First-principles data

r2SCAN+rVV10 gives Y single atom on a free-standing 1H-MoSe$_2$ monolayer with a single O-for-Se substitution in the top Se layer (at the site where it settles coming from above) (remark: this method missed its lab check) a height relative to the layer mid-plane (negative below) of 2.79 Å.

r2SCAN on HSE06 geometries predicts that the complex formed by a boron atom occupying a gallium lattice site and a manganese atom occupying a gallium lattice site ($\mathrm{B_{Ga}}$–$\mathrm{Mn_{Ga}}$) in wurtzite GaN (space group P6$_3$mc) (charge -1, spin 5/2, about C1 symmetry, nucleus: B with 4 N at 1.58 to 1.70 Å, part of the defect, 3.13 Å from the atom with the most spin) has an e²qQ/h for ¹¹B of -0.70 MHz and a spin density integrated over the atom's Voronoi cell of 0.011 electrons.